First-principles data

crystal	space group	system	theory	remark	result
monoclinic Ga2O3	-	pair made of substitutional N on the O site and a Ga vacancy defect, charge +3, spin 1/2, on the Ga site with 4 O at a mean 1.84 Å and the O site with 3 Ga at a mean 1.91 Å, about Cs symmetry, nucleus: O with 1 N at 1.32 Å, 1.32 Å from the atom with the most spin	HSE06	-	¹⁷O HFC principal value A_ii (lowest in magnitude) -2.88 MHz; ¹⁷O A-tensor eigenvalue of intermediate magnitude -6.86 MHz; largest-magnitude principal value of the ¹⁷O hyperfine tensor -91.1 MHz; A_iso^core(¹⁷O) 20.8 MHz
splitting of chemisorbed CH3C(CH3)NCHC into adsorbed CH3C(CH2)NCHC and a hydrogen adatom on Si-terminated CoSi2(111)	-	-	rev-vdW-DF2	this method missed its lab check	activation energy from the adsorbed reactant 0.80 eV
amorphous 2:2:1 indium-gallium-zinc oxide	-	O atom (bonded to 1 In and 2 Ga at 1.83 to 2.19 Å), sample 6, generated by quenching, no defect introduced	LAK on r2SCAN geometries	such values missed their lab check; a learned potential made the glass; the sign means little, as η is near 1	¹⁷O quadrupolar coupling constant C_Q 2.36 MHz
amorphous WO3 slab with a surface OH density of 4.1 per nm², modeling the native oxide on tungsten	-	reaction BuPO3H2 → PC4H11O3(H)* (in which the surface's O-H bond parts, with what it took from the surface in brackets; BuPO3H2 = butylphosphonic acid), 1.46 nm² periodic slab model	ωB97M-V//r2SCAN+rVV10	not checked against measurements; one patch of a glass that a learned potential made	energy change of reaction from isolated reactants to adsorbed products -1.56 eV
surface reaction Al(CH3CH(CH2)CH3)3Cl(ads) → Al(CH3CH(CH2)CH3)3(ads) + Cl(ads) on IrAl(110) with mixed Al/Ir termination	-	-	RPBE//rev-vdW-DF2	this method puts whole depositions too far uphill; a bond is so stretched that an adsorbate may be little more than its pieces	reaction energy with each species adsorbed separately 0.07 eV
bare Ru(0001)	-	reaction Ru(dmbd)(CO)3 → Ru(dmbd)(CO)2* + CO* (Ru(dmbd)(CO)3 = tricarbonyl(2,3-dimethylbutadiene)ruthenium), 1.01 nm² cell, gas at 10 Pa	transition-state theory on optB88-vdW//r2SCAN+rVV10	r2SCAN+rVV10 missed its lab check on sticking probabilities; an upper limit; no saddle was found	log10 γ (γ = reaction probability per collision) at 250 °C 0.0
zinc-blende AlP	F-43m	Ga on Al's site, with the pure elements as reservoirs	r2SCAN with HSE06 band edges	not checked against measurements	defect formation energy with E_F halfway between the VBM and CBM 0.47 eV; equilibrium charge state for a mid-gap Fermi level 0.00 e
Si-I	-	Zn-vacancy complex, μ_tot(q = 0) = 0 μB, μ_tot(q = -1) = 1 μB	HSE06	it has rearranged away from the named sites; such barriers missed their lab check, and real ones can be far lower	ΔE_b for e⁻ capture (Marcus), initial charge state 0 0.97 eV
[WO2(C2H4O2)(OH)2(H2O)] = [WO2(C2H3O2)(OH)2(H2O)]⁻ + H⁺ in aqueous solution	-	ligand, in any protonation state: acetate	ωB97M-V/SMD//B3LYP-D4 with 12 explicit outer waters	this method missed its lab check; the method's mean absolute error on like measurements is 1.6 log units	pK_a at 25 °C 1.4; ΔG°_rxn(25 °C) 7.7 kJ mol⁻¹
Ge (Fd-3m) with Ga on 0.781% of the Ge sites (3.4×10²⁰ cm⁻³)	-	periodic array of neutral dopants, at the undoped r2SCAN lattice, no spin-orbit coupling, conduction band edge taken at L	LAK on r2SCAN geometries	not checked against measurements	position of the Γ conduction-band minimum relative to E_c before doping 0.032 eV; Gamma-valley energy shift with respect to the CB edge due to doping 0.001 eV; height of the valley at 0.81 of the Γ-to-X distance above the bottom of the conduction band in the pure host 0.301 eV; change with doping in the height above the conduction band edge of the valley lying 0.81 of the way from Γ to X -0.002 eV
amorphous InGaZnO4 quenched at 3 K/ps	-	Ga atom (with a share of the trapped electrons; neighbours O at 1.84, 1.89 and 1.99 Å; nearest metal In at 2.81 Å; 1.64 Å from the defect) at an O vacancy (charge 0; the missing O was bonded to 2 In and 1 Ga; nearest metals Ga at 1.6 Å, In at 1.8 Å, In at 2.4 Å, Ga at 3.3 Å and Zn at 3.4 Å)	HSE06 on r2SCAN geometries	such values missed their lab check; a learned potential made the glass	⁷¹Ga quadrupole coupling constant (C_Q) 18.5 MHz; electric-field-gradient (EFG) asymmetry η 0.55
the gas-phase ion-pair formation e⁻ + Si(OMe)(OEt) → Si(OEt)⁺ + OCH3⁻ + e⁻	-	-	r2SCAN-D4//ωB97X-D3(BJ)	not checked against measurements	0 K thermochemical limit for the reaction 9.36 eV
4-atom Cu nanocluster on the Ge(100)-(2×1) surface whose dimer atoms are each terminated by one H	-	lowest-energy geometry found, no chemical reaction with the support	rev-vdW-DF2	the same calculation in r2SCAN+rVV10 missed its lab check; an atom lies within the surface; may include a change of the surface itself; includes the cost of raising sunken adatoms to the surface; rests on an intact structure that is metastable against reacting with the surface; the flat form isn't level	cluster binding energy per atom vs. separated adatoms on the surface (positive = bound) 0.65 eV; ΔE for detaching one adatom to infinite separation on the surface 0.90 eV
gas-phase dissociative ionization e⁻ + SnH2(NCMe) → SnH2 + MeCN⁺ + 2 e⁻	-	NCMe: acetonitrile	CCSD(T)//ωB97X-D3(BJ)	not checked against measurements	0 K thermochemical limit for the reaction 12.71 eV
gas-phase reaction e + HfClBr → HfCl + Br⁺ + 2e	-	-	r2SCAN-D4//ωB97X-D3(BJ)	not checked against measurements; includes a large, rough spin-orbit shift	0 K thermochemical limit for the reaction 16.55 eV
amorphous 3:1:1 indium-gallium-zinc oxide	-	O atom (bonded to 2 In, 1 Ga and 1 Zn; 3.11 Å from the defect) at an O vacancy holding one H (charge -1; as H on metal; the missing O was bonded to 2 In and 2 Zn; nearest metals Zn at 2.0 Å, In at 2.3 Å, In at 2.4 Å, Ga at 2.5 Å and Zn at 2.6 Å)	LAK on r2SCAN geometries	such values missed their lab check; a learned potential made the glass; it may ionize in a larger cell; metals trap two of the electrons, and in HSE06 such forms are almost never as stable as charge +1	¹⁷O quadrupolar coupling constant C_Q 2.78 MHz
CH2NH* -> CH2N* + H* on γ-TiAl(110) with Al termination	-	-	RPBE//rev-vdW-DF2	-	activation energy from the adsorbed reactant 0.48 eV; apparent activation energy relative to the gas-phase reactant -0.23 eV
[Fe(C2H6O2)(H2O)4]³⁺ in aqueous solution	-	octahedral, sextet, ligand bound by 2 alcohol OH, protonated at coordinated alcohol O ×2; ligand, in any protonation state: ethylene glycol	B3LYP-D4/C-PCM with no outer waters	-	shortest bond length from Fe to the ligand's alcohol OH 2.035 Å; longest bond length from Fe to the ligand's alcohol OH 2.073 Å; shortest Fe–O(water) distance 2.013 Å; maximum Fe–O(water) bond length 2.048 Å
baddeleyite-type HfO2	-	substitutional P on the Hf site, N↑ − N↓ equivalent to 0 μB at q = +1 and 1 μB at q = 0, higher-lying local minimum at q = +1	HSE06	one charge is never the lowest (negative U); the host also self-traps holes; such energies were too low in their lab check	vertical emission energy for radiative hole capture at charge state 0 0.49 eV
Ti(cyclo[CCHCHCHCHCH])(C6H6) adsorbed on Si-terminated C49-TiSi2(021) (axes a < c < b)	-	-	rev-vdW-DF2	-	total net Bader charge summed over the adsorbate atoms 0.18 e; adsorbate-induced work function change, one adsorbate per 1.9 nm² -1.03 eV; highest-frequency harmonic mode of the adsorbate 3120 cm^-1
SiH3SiHSiH3 adsorbed on Ni/Si-terminated NiSi(010) (axes b < a < c)	-	-	rev-vdW-DF2	the surface itself rearranges; a bond is so stretched that an adsorbate may be little more than its pieces; some starts fell apart, so it may be short-lived	nearest-neighbour Si_ads–Ni_surf distance 2.24 Å; nearest-neighbor distance from adsorbate Si to surface Si 2.34 Å; nearest-neighbour H_ads–Si_surf distance 1.66 Å; nearest-neighbour H_ads–Ni_surf distance 1.66 Å; d_max(Si-H) within the adsorbate 1.66 Å
aqueous oxidation of the Si-Si bond of SiH-Si under the dimer of a nine-atom cage cut from Si(100) and capped with H (a cluster model of silicon) by peracetic acid	-	3 extra explicit waters, c(etchant) = 1 mol/L, oxidation in one step	PBE0-D3(BJ)/SMD//B3LYP-D4	this method missed its lab check	effective activation Gibbs energy at 25 °C (maximum rise above the lowest preceding minimum, reactants included) 100.0 kJ mol⁻¹; common logarithm of the transition-state theory (TST) rate per bond per second in 1 molar etchant at 25 °C -4.7
gaseous Ni(CO)2(CNMe)	-	name: dicarbonyl(methyl isocyanide)nickel	ωB97M-V without VV10//ωB97X-D3(BJ)	not checked against measurements	α_iso (static, electronic) 14.4 Å³
the gas-phase dissociative ionization e⁻ + Ni(C2Me2)(CO)2 → Ni(CO)2⁺ + MeC≡CMe + 2 e⁻	-	C2Me2: 2-butyne	B2GP-PLYP-D3(BJ)//ωB97X-D3(BJ)	not checked against measurements	0 K thermochemical limit for the reaction 10.68 eV